Simulation summary

Within r²SCAN, trigonal AsCuO6Pd (space group P-31c, trigonal) is found to have a stiffness coefficient c11 of 333 GPa, a stiffness coefficient c12 of 148 GPa, a stiffness coefficient c13 of 98.5 GPa, a stiffness coefficient c33 of 215 GPa, a stiffness coefficient c44 of 48.6 GPa and a stiffness coefficient c15 of -38.3 GPa.

trigonal BaIrO6Te (space group P312, trigonal) was studied in r²SCAN, where its stiffness coefficient c11 equals 199 GPa, its stiffness coefficient c12 equals 113 GPa, its stiffness coefficient c13 equals 55.7 GPa, its stiffness coefficient c33 equals 112 GPa, its stiffness coefficient c44 equals 34.8 GPa and its stiffness coefficient c15 equals -14.7 GPa.

Within r²SCAN, tetragonal Al2GeHf (space group I4/mmm, tetragonal) is found to have a stiffness coefficient c11 of 210 GPa, a stiffness coefficient c12 of 115 GPa, a stiffness coefficient c13 of 52.8 GPa, a stiffness coefficient c33 of 209 GPa, a stiffness coefficient c44 of 61.9 GPa and a stiffness coefficient c66 of 128 GPa.

Tb6RhBr10 (space group P-1) was studied in r2SCAN+rVV10, where its stiffness coefficient c24 equals 0.5 GPa, its stiffness coefficient c25 equals -1.0 GPa, its stiffness coefficient c26 equals -7.4 GPa, its stiffness coefficient c34 equals -9.6 GPa, its stiffness coefficient c35 equals -6.1 GPa and its stiffness coefficient c36 equals 0.8 GPa.

Within r²SCAN, orthorhombic CaInZn (space group Pnma, orthorhombic) is found to have a stiffness coefficient c11 of 84.4 GPa, a stiffness coefficient c12 of 19.1 GPa, a stiffness coefficient c13 of 23.4 GPa, a stiffness coefficient c22 of 105 GPa, a stiffness coefficient c23 of 38.8 GPa and a stiffness coefficient c33 of 94.7 GPa.

monoclinic As2Sc6Se3Te (space group C2/m, monoclinic) was studied in r²SCAN, where its stiffness coefficient c11 equals 171 GPa, its stiffness coefficient c12 equals 35.9 GPa, its stiffness coefficient c13 equals 36.0 GPa, its stiffness coefficient c22 equals 145 GPa, its stiffness coefficient c23 equals 64.3 GPa and its stiffness coefficient c33 equals 141 GPa.

Within r2SCAN+rVV10, C8H18N2S (space group P-1) is found to have a stiffness coefficient c24 of -1.7 GPa, a stiffness coefficient c25 of 0.3 GPa, a stiffness coefficient c26 of -2.2 GPa, a stiffness coefficient c34 of 0.7 GPa, a stiffness coefficient c35 of -0.3 GPa and a stiffness coefficient c36 of 0.3 GPa.

Within r²SCAN, YCo2Si (space group Cmcm) is found to have a stiffness coefficient c11 of 228 GPa, a stiffness coefficient c12 of 88.4 GPa, a stiffness coefficient c13 of 80.2 GPa, a stiffness coefficient c22 of 200 GPa, a stiffness coefficient c23 of 97.2 GPa and a stiffness coefficient c33 of 242 GPa.